Q: What does RPBE//rev-vdW-DF2 give for the reaction Ru(tmm)(CO)3* + O* → Ru(CO)3* + CH2C(CH2)CH2O* on Ru(10-15) precovered with 8.9 O per nm² (1.69 nm² cell, tmm: trimethylenemethane) (remark: the layer rearranges into a higher form than its reference, and a lower one may exist; an adsorbed state may be short-lived; the layer rearranges into a lower form than its reference; the layer has a lower arrangement that the search missed; the barrier may be far too high, as the path may not begin at the reactant's lowest pose; the search may have missed a lower arrangement of the layer; the barrier may be too low, as DFT didn't follow the whole path; DFT didn't follow the whole path)?
A: The ΔE‡ from the separately adsorbed reactants is 2.17 eV.